Calculated properties

crystal; space group; case; observed; theory; remark; result
tetragonal ordered Hg₀.₅Zn₀.₅Se; I4̄2d; -; -; GAM; -; maximum zone-centre vibrational frequency of the computational cell 174.7 1/cm
trigonal Ta₃TiVN₅; P3m1; -; -; MACE-MPA-0 (machine-learned potential); -; "arithmetic mean of the Voigt and Reuss shear moduli 116.9 GPa; E_VRH 310.7 GPa; second-order elastic constant C11 562.1 GPa; second-order elastic constant C12 211.2 GPa; second-order elastic constant C13 138.7 GPa; second-order elastic constant C33 624.8 GPa"
hexagonal RbBrF₂; P6₃/mmc; +1.5% shear strain between [0001] and [1-100]; -; GGA-PBEsol; -; "average ε_∞ 2.174; directionally averaged long-wavelength refractive index 1.474"
TaNbV2O10; Amm2; -; -; GGA-PBEsol; -; reciprocal of the direction-averaged inverse hole effective mass 1.756 m_e
orthorhombic V₂Zn₅Fe; C222; -; -; GGA-PBEsol; doubtful: it relaxed to a cell whose proportions differ from the given one's by over 8%; bulk modulus B_0 129 GPa
monoclinic Sn; C2/m; -; Sn (β (white), I41/amd): density 7.31 g/cm³ (293 K); r²SCAN; -; "volumetric mass density 5.354 g/cm3; nearest-neighbor distance averaged over all atoms 2.830 Å; a 16.66 Å; unit cell dimension b 4.660 Å; lattice parameter c 7.644 Å; β (conventional cell) 96.84 deg"
tetragonal ScZr₄NbSi₄; P4/m; -; -; r²SCAN+SOC; -; mean density of states in a window of roughly ±0.2 eV centred on E_F 0.723 states/eV per atom
rhombohedral Li₂LuO₆I; R3̄; at 8 GPa; -; HSEsol; -; calculated VBM–CBM gap 5.02 eV
rhombohedral Ti₆CSb; R3̄; -; -; HSE; -; bulk modulus B_0 142 GPa
zinc-blende ZnSe; F-43m; +2.25% uniaxial strain along [110]; unstrained ZnSe (zincblende, F-43m): band gap 2.7 eV (298 K); HSE; -; calculated VBM–CBM gap 2.32 eV
tetragonal Ba₂Ag; I4/mcm; -; -; GGA-PBEsol; without LO-TO splitting; highest Γ-point phonon frequency 82 1/cm
tetragonal Pb₄CdTeSe₄; I4/m; -; -; GGA-PBEsol; -; mean atomic volume 28.2 A^3/atom
tetragonal Sc₂ZrGaO; P4/mmm; -; -; GGA-PBEsol; -; minimum optical phonon frequency ω_min at the Γ point (imaginary modes negative) 128.4 1/cm
orthorhombic Ti₃NbNi₂; Fmm2; -; -; PET-OMat-S (machine-learned potential); -; mean atomic volume 15.0 A^3/atom
tetragonal CaNiGeSi₂; I4mm; -; -; GGA-PBEsol; -; "basal-plane ρλ 14.93 10⁻¹⁶ Ω m²; product of resistivity and electron mean free path along the c direction 21.55 10⁻¹⁶ Ω m²; ν_VRH 0.282; longitudinal acoustic velocity (polycrystalline average) 6.019 km s⁻¹; speed of sound (shear waves, polycrystal) 3.314 km s⁻¹; Debye temperature Θ_D from the average sound velocity 433.2 K"
cubic LiScNiSi; F4̄3m; +1.2% biaxial strain in the (001) plane; -; BLYP; -; "strain energy 2.221 meV per atom; mean biaxial stress (tension positive) 2.115 GPa"